SnReS4 (tin rhenium sulfide) [No. 160] by r2SCAN+D3(BJ) -> electronic DOS in a window of about ±0.2 eV centered on the Fermi energy 0.342 states/eV per atom
Ta3Mo3Ge2Si [P-62m] by DFT (LDA) -> electronic DOS in a window of about ±0.2 eV centered on the Fermi energy 0.352 states/eV per atom
MgLa2 [Cmcm] by r2SCAN+D3(BJ) -> electronic DOS in a window of about ±0.2 eV centered on the Fermi energy 1.109 states/eV per atom
KSi [P3m1] by r2SCAN+D3(BJ) -> electronic DOS in a window of about ±0.2 eV centered on the Fermi energy 0.299 states/eV per atom, Fermi-surface average of v_F 3.441 10⁵ m/s
Cu4S3O [No. 121], at 2.5 GPa by DFT (PBEsol) -> electronic DOS in a window of about ±0.2 eV centered on the Fermi energy 0.409 states/eV per atom
HfW3B4 (hafnium tungsten boride) [No. 25] by rev-vdW-DF2 -> electronic DOS in a window of about ±0.2 eV centered on the Fermi energy 0.331 states/eV per atom
B11 AgTi by DFT (LDA) -> electronic DOS in a window of about ±0.2 eV centered on the Fermi energy 0.513 states/eV per atom, Fermi-surface average of v_F 3.705 10⁵ m/s
Gd2AsO2 [No. 139] by DFT (PBEsol) -> electronic DOS in a window of about ±0.2 eV centered on the Fermi energy 0.173 states/eV per atom, spin polarization ratio near the Fermi energy -2.81 %, modulus of rigidity (Hill average) 32.48 GPa, VRH-averaged elastic modulus E 85.46 GPa, stiffness matrix element C11 148.4 GPa, stiffness matrix element C12 64.96 GPa
HfRuN (hafnium ruthenium nitride) [No. 129] by DFT (LDA) -> electronic DOS in a window of about ±0.2 eV centered on the Fermi energy 0.703 states/eV per atom
CuSn2 intermetallic [No. 12] by DFT (PBEsol) -> electronic DOS in a window of about ±0.2 eV centered on the Fermi energy 0.367 states/eV per atom, Drude ħω_p (rms average over x, y and z) 7.882 eV, product of resistivity and electron mean free path, averaged over directions 9.126 10⁻¹⁶ Ω m²
SrLaZr2O6 (strontium lanthanum zirconium oxide) [No. 121] by r2SCAN-L -> electronic DOS in a window of about ±0.2 eV centered on the Fermi energy 0.401 states/eV per atom
Nb2VRh [P4/mmm] by WC -> electronic DOS in a window of about ±0.2 eV centered on the Fermi energy 0.898 states/eV per atom, Fermi-surface average of v_F 2.920 10⁵ m/s
Hf5C [R-3m] by r2SCAN+SOC -> electronic DOS in a window of about ±0.2 eV centered on the Fermi energy 0.883 states/eV per atom
Ta3Nb4 intermetallic [No. 139], -1.6% biaxial strain in the (001) plane by r2SCAN+SOC -> electronic DOS in a window of about ±0.2 eV centered on the Fermi energy 1.399 states/eV per atom, energy difference ΔE with respect to the unstrained lattice 6.274 meV atom⁻¹, average in-plane stress (tensile positive) -3.694 GPa
Al4BNSb4 [No. 160] by PBEsol+D3(BJ) -> electronic DOS in a window of about ±0.2 eV centered on the Fermi energy 0.154 states/eV per atom
cobalt monoboride [No. 62], +1.6% biaxial strain in the (001) plane, other dimensions held by r2SCAN+rVV10 -> electronic DOS in a window of about ±0.2 eV centered on the Fermi energy 0.220 states/eV per atom, energy difference ΔE with respect to the unstrained lattice 8.425 meV atom⁻¹, average in-plane stress (tensile positive) 10.79 GPa
NbNi4Ga [C2/m] by DFT (r2SCAN) -> electronic DOS in a window of about ±0.2 eV centered on the Fermi energy 0.647 states/eV per atom
ordered W0.75Mo0.25 [No. 123] by DFT (LDA) -> electronic DOS in a window of about ±0.2 eV centered on the Fermi energy 0.529 states/eV per atom, Fermi-surface average of v_F 6.316 10⁵ m/s
RhCu2In intermetallic [No. 123], -1.2% uniaxial strain along [001] by DFT (LDA) -> electronic DOS in a window of about ±0.2 eV centered on the Fermi energy 0.254 states/eV per atom, Fermi-surface average of v_F 6.493 10⁵ m/s, energy difference ΔE with respect to the unstrained lattice 0.865 meV atom⁻¹, uniaxial tensile stress (negative in compression) -1.600 GPa
Ti4N [Cmmm] by WC -> electronic DOS in a window of about ±0.2 eV centered on the Fermi energy 0.721 states/eV per atom
Sc2SbSe [No. 123] by HSEsol -> electronic DOS in a window of about ±0.2 eV centered on the Fermi energy 0.367 states/eV per atom, Fermi-surface average of v_F 6.734 10⁵ m/s
BaPt2As (barium platinum arsenide) [No. 122], -3% uniaxial strain along [110] by HISS (remark: doubtful) -> electronic DOS in a window of about ±0.2 eV centered on the Fermi energy 0.182 states/eV per atom
In3Al2N4As [R3m], -1% biaxial strain in the (10-10) plane by hybrid DFT (HSE06) -> electronic DOS in a window of about ±0.2 eV centered on the Fermi energy 0.047 states/eV per atom, energy difference ΔE with respect to the unstrained lattice 2.090 meV atom⁻¹, average in-plane stress (tensile positive) -2.239 GPa
SnZnS2 (tin zinc sulfide) [No. 166] by DFT (LDA) -> electronic DOS in a window of about ±0.2 eV centered on the Fermi energy 0.108 states/eV per atom, modulus of rigidity (Hill average) 28.24 GPa, VRH-averaged elastic modulus E 75.96 GPa, stiffness matrix element C11 113.3 GPa, stiffness matrix element C12 66.71 GPa, stiffness matrix element C13 64.29 GPa